Task: estimate the DFT (PBEsol) result for the (010) face of CoIr (Pnma, No. 62) (8.4 Å thick film).
Answer: magnetic moment 0.74 μB/atom

Task: estimate the DFT (PBEsol) result for a (112̄0)-cut slab of FeCuSb (thickness ≈ 8 Å, Pd substituted for the outermost Cu).
Answer: magnetic moment 0.79 μB/atom

Task: estimate the v2-sregTM result for the (100) face of IrMnCaGe₂ (I4̄m2, No. 119) (6.0 Å thick film).
Answer: magnetic moment 0.68 μB/atom

Task: estimate the hybrid DFT (HSE06) result for VScO₃ (Pnma, No. 62).
Answer: magnetic moment 0.40 μB/atom

Q: What does DFT (r2SCAN) give for the (101̄1) face of Pt₂CoO₆ (P3̄1m, No. 162) (12.0 Å thick film)?
A: The magnetic moment is 0.50 μB/atom.

Q: What does N12 give for the (100) surface of Pt2Pd2Ni5 (C2/m) (20.8 Å film)?
A: The magnetic moment is 0.49 μB/atom.

Q: What does DFT (PBEsol) give for Ag₅Cu₃Ti (Imm2, No. 44)?
A: The magnetic moment is 0.08 μB/atom.

Q: What does HSEsol give for the (110) face of NiPd₄Fe₄ (I4/mmm, No. 139) (11.4 Å thick film) (remark: doubtful: the cells may be in different spin or electronic states, so their differences needn't come from the stated change)?
A: The magnetic moment is 1.72 μB/atom.

Q: What does DFT-LDA give for an ultrathin sheet of MoCu₂Br₆ (R3̄, No. 148) (2L)?
A: The magnetic moment is 0.22 μB/atom.

Task: estimate the DFT (r2SCAN) result for the (10-10) surface of FePt2 (P-62m) (19.1 Å film).
Answer: magnetic moment 1.36 μB/atom

Task: estimate the PBEsol+SOC result for the (111) face of Ni₃Rh (Pm3̄m, No. 221) (4.1 Å thick film).
Answer: magnetic moment 0.80 μB/atom

Q: What does DFT (PBEsol) give for TiVIn (I4mm)?
A: The magnetic moment is 0.26 μB/atom.

Q: What does DFT (PBEsol) give for the (101̄0) face of Ni₂Co₇ (P3̄1m, No. 162) (11.0 Å thick film)?
A: The magnetic moment is 1.45 μB/atom.

Q: What does DFT (PBEsol) give for BiInPd₄Mn₂ (C2/m, No. 12)?
A: The magnetic moment is 1.08 μB/atom.

Task: estimate the vdW-DF2 result for the (101) face of U₂O₂Te (I4/mmm, No. 139) (7.4 Å thick film).
Answer: magnetic moment 1.20 μB/atom

Q: What does DFT (PBEsol) give for MnAg₂SiS₄ (I4̄2m, No. 121)?
A: The magnetic moment is 0.62 μB/atom.

Q: What does hybrid DFT (HSE06) give for the (110) face of AlCuCoRu (F4̄3m, No. 216) (8.2 Å thick film)?
A: The magnetic moment is 0.64 μB/atom.

Task: estimate the DFT (PBEsol) result for a (110)-cut slab of AlCuNiTi (thickness ≈ 8 Å, Co substituted for the outermost Al).
Answer: magnetic moment 0.04 μB/atom

Q: What does DFT (PBEsol) give for Fe2Co5Ni5 (C2/m)?
A: The magnetic moment is 1.36 μB/atom.

Q: What does r2SCAN0 give for RuCs₂F₂Br₄ (I4/mmm, No. 139)?
A: The magnetic moment is 0.22 μB/atom.

Q: What does DFT-LDA give for double perovskite ReFeCa₂O₆ (remark: doubtful)?
A: The magnetic moment is 0.30 μB/atom.
Measurements on ReFeCa2O6 (P21/c) find a saturation moment per atom of 0.24 μB (double perovskite).

Q: What does r2SCAN+D3(BJ) give for a sheet of Mg2VI6 (C2/m) (1 layer)?
A: The magnetic moment is 0.33 μB/atom.

Q: What does HISS give for Pt₃CoPd₄Fe (Cm, No. 8)?
A: The magnetic moment is 0.96 μB/atom.

Q: What does optB88-vdW give for a (100)-cut slab of IrSr₂O₃ (≈7-Å-thick layer with the outermost Ir substituted by Rh, indices in the ordered crystal's lattice basis)?
A: The magnetic moment is 0.00 μB/atom.

Q: What does PBE0 give for CrCuBaTe₃ (P2₁/m, No. 11)?
A: The magnetic moment is 0.50 μB/atom.

Task: estimate the DFT (PBEsol) result for the (101) face of CoCeSb₂ (P4/nmm, No. 129) (11.8 Å thick film).
Answer: magnetic moment 0.16 μB/atom

Q: What does optPBE-vdW give for Co2Ni2Cu (P-3m1)?
A: The magnetic moment is 0.83 μB/atom.

Q: What does DFT (PBEsol) give for Rh3Co5 (P2/m)?
A: The magnetic moment is 1.20 μB/atom.

Q: What does DFT (PBEsol) give for the (110) surface of VMn5Ga4 (P4/mmm) (4.0 Å film) (remark: doubtful)?
A: The magnetic moment is 1.27 μB/atom.

Q: What does SOGGA give for Mn2Fe10CoNi (Amm2) (remark: doubtful)?
A: The magnetic moment is 1.37 μB/atom.

Task: estimate the hybrid DFT (HSE06) result for the (110) face of NiCo₂Fe₃ (P4mm, No. 99) (3.5 Å thick film).
Answer: magnetic moment 2.37 μB/atom

Task: estimate the DFT (r2SCAN) result for the (110) face of RuTlCs₂F₆ (Fm3̄m, No. 225) (6.5 Å thick film).
Answer: magnetic moment 0.10 μB/atom